First-principles data

C12H6N2O2S in P2_1/c by DFT (LDA) → electron band mass 5.60 m_0
C2H9N4Se4P in Cc by HISS → electron band mass 1.55 m_0
Rb2Sb2SSe3 in P1 by DFT (r2SCAN) → electron band mass 0.53 m_0
RbCrS2O8 in P-3, +3.6% shear strain between [0001] and [1-100] by hybrid DFT (HSE06) (remark: doubtful) → electron band mass 7.07 m_0
CSe2 in Pnma by MGGAC (remark: doubtful) → electron band mass 1.51 m_0
BaHfP2O8 in P-3m1 by SCAN → electron band mass 0.72 m_0
Ga2Al2PAs3 in P3m1, +1% [0001] uniaxial strain by DFT (r2SCAN) → electron band mass 0.33 m_0
Ga4NP2As in Pmm2, at the lattice parameters of Al4NP2As by DFT (PBEsol) → electron band mass 0.07 m_0
hexagonal CdSe, +2.4% [1-100] uniaxial strain by optB88-vdW → electron band mass 0.05 m_0; vs observed: unstrained CdSe (P63mc): electron mass 0.13 m_e (mean value)
BaBiSe2F in P4/nmm, +1.5% strain along [110], no Poisson relaxation by DFT (PBEsol) → electron band mass 0.14 m_0
AuTaCl6 in R-3 by DFT (r2SCAN) → electron band mass 0.86 m_0
CsRbCa2Bi2 in P4mm by DFT (PBEsol) → electron band mass 0.16 m_0
C14H4I6N4 in P-1 by r2SCAN+D3(BJ)-ATM+SOC (remark: doubtful) → electron band mass 5.42 m_0
CuPbSeF in P4/nmm by DFT (PBEsol) (remark: doubtful) → electron band mass 0.28 m_0
SrNb2Se6 in P-31m by BLYP (remark: doubtful) → electron band mass 1.15 m_0
Al6As5Sb in Pm by hybrid DFT (HSE06) (remark: doubtful) → electron band mass 0.30 m_0
Cs4Ca2Cl4IBr3 in Amm2, -0.5% [010] uniaxial strain by DFT (r2SCAN) → electron band mass 0.38 m_0
Sr2SnI6 in R-3m by r2SCAN+D3(BJ) → electron band mass 0.43 m_0
RhC6N6H3 in P-31m, ε_biax = -2.4% in the (0001) plane by GLLB-SC (remark: doubtful: the result may have an error that comes from the set-up or the analysis) → electron band mass 1.85 m_0
C5H13O3P in P2_1/c, under 2 GPa pressure by r2SCAN+D3(BJ) (remark: doubtful) → electron band mass 1.17 m_0
CsBrCl2 in P6_3/mmc, ε_biax = +3% in the (0001) plane, all other strains zero by DFT (PBEsol) → electron band mass 1.63 m_0
ZrGeO4 in P-4m2 by DFT (PBEsol) → electron band mass 0.25 m_0
C20H10N2 in P-1, under 4 GPa pressure by DFT (LDA) → electron band mass 2.00 m_0
Pb5MgSe3S3 in P4/mmm by hybrid DFT (HSE06) → electron band mass 0.30 m_0